Computed values

Q: What does r²SCAN, intrinsic part, bands filled at 300 K give for Mn5Si3-type Ta5Si3?
A: The spin Hall conductivity in r2SCAN is -1054 ħ/e S/cm and the spin Hall conductivity in r2SCAN with the spin along its own flow is 72 ħ/e S/cm.

Q: What does r²SCAN, intrinsic part, bands filled at 300 K give for Hf3Ga2 in P4/mbm?
A: The spin Hall conductivity in r2SCAN is -240 ħ/e S/cm and the spin Hall conductivity in r2SCAN with the spin along its own flow is 43 ħ/e S/cm.